DFT results

the second intermediate in the aqueous oxidation of the Si-Si bond of Si(OH)3-SiH2CH3 (a cluster model of carbon-doped silicon) by peracetic acid (3 further explicit waters, etchant at 1 mol/L, multistep oxidation; at this point: adduct) was studied in ωB97M-V/SMD//B3LYP-D4, where its Wiberg bond order between the central Si and the leaving Si equals 0.85, its net atomic charge of the silicon centre from intrinsic atomic orbitals equals 1.49 e and its intrinsic atomic orbital (IAO) charge of the departing silicon equals 0.53 e.
the first transition state of HF2⁻-induced aqueous scission of the Si-Si bond in SiH2(SiH3)-SiH3, a silicon cluster model (no further explicit waters, etchant at 1 mol/L, associative path; at this point: Si-F forms) was studied in ωB97M-V/SMD//B3LYP-D4, where its Wiberg bond order between the central Si and the leaving Si equals 0.77, its net atomic charge of the silicon centre from intrinsic atomic orbitals equals 0.59 e, its intrinsic atomic orbital (IAO) charge of the departing silicon equals 0.13 e and its Si-F WBO (bond being formed) equals 0.34.
the first transition state in the aqueous cleavage of the Si-Si bond of Si(OH)2-Si on an edge of a ten-atom cage cut from silicon and capped with H, as on a (100) face (a cluster model of silicon) by water (helped by H3PO4) (3 further explicit waters, etchant at 1 mol/L, associative path; at this point: Si-O forms) was studied in ωB97M-V/SMD//B3LYP-D4, where its Wiberg bond order between the central Si and the leaving Si equals 0.84, its net atomic charge of the silicon centre from intrinsic atomic orbitals equals 1.15 e, its intrinsic atomic orbital (IAO) charge of the departing silicon equals -0.11 e and its Si-O WBO (bond being formed) equals 0.21.
Within ωB97M-V/SMD//B3LYP-D4, the intermediate in the aqueous oxidation of the Si-Si bond of Si(OH)3-SiH2CH3 (a cluster model of carbon-doped silicon) by H2O2 (3 further explicit waters, etchant at 1 mol/L, multistep oxidation; at this point: adduct) is found to have a Wiberg bond order between the central Si and the leaving Si of 0.88, a net atomic charge of the silicon centre from intrinsic atomic orbitals of 1.47 e and an intrinsic atomic orbital (IAO) charge of the departing silicon of 0.56 e.
Within ωB97M-V/SMD//B3LYP-D4, the SiHF2-SiH3 cluster (model of silicon) at the intermediate of aqueous oxidation of its Si-Si bond by H2SO5 (3 further explicit waters, etchant at 1 mol/L, its parts already together, multistep oxidation; at this point: adduct) is found to have a Wiberg bond order between the central Si and the leaving Si of 0.90, a net atomic charge of the silicon centre from intrinsic atomic orbitals of 1.32 e, an intrinsic atomic orbital (IAO) charge of the departing silicon of 0.30 e and a WBI(Si–O, new bond) of 0.39.
the first intermediate in the aqueous cleavage of the Si-Si bond of Si(SiH3)(OH)2-SiH3 (a cluster model of silicon) by HF2⁻ (1 further explicit water, etchant at 1 mol/L, associative path; at this point: adduct) was studied in ωB97M-V/SMD//B3LYP-D4, where its Wiberg bond order between the central Si and the leaving Si equals 0.91, its net atomic charge of the silicon centre from intrinsic atomic orbitals equals 1.14 e, its intrinsic atomic orbital (IAO) charge of the departing silicon equals 0.30 e and its WBI(Si–F, new bond) equals 0.42.
the first transition state in the aqueous oxidation of the Si-Si bond of SiF-Si at a corner of a ten-atom cage cut from silicon and capped with H, as on a (111) face (a cluster model of silicon) by peracetic acid with HF (3 further explicit waters, etchant at 1 mol/L, its parts already together, multistep oxidation; at this point: Si-O forms and 3 H transfers) was studied in ωB97M-V/SMD//B3LYP-D4, where its Wiberg bond order between the central Si and the leaving Si equals 0.95, its net atomic charge of the silicon centre from intrinsic atomic orbitals equals 0.66 e, its intrinsic atomic orbital (IAO) charge of the departing silicon equals 0.20 e and its Si-O WBO (bond being formed) equals 0.22.
Within ωB97M-V/SMD//B3LYP-D4, the third transition state in the aqueous cleavage of the Si-Si bond of SiF3-SiH2PH2 (a cluster model of phosphorus-doped silicon) by F⁻ (3 further explicit waters, etchant at 1 mol/L, associative path; at this point: Si-Si breaks and 2 H transfers) is found to have a Wiberg bond order between the central Si and the leaving Si of 0.12, a net atomic charge of the silicon centre from intrinsic atomic orbitals of 2.03 e and an intrinsic atomic orbital (IAO) charge of the departing silicon of -0.20 e.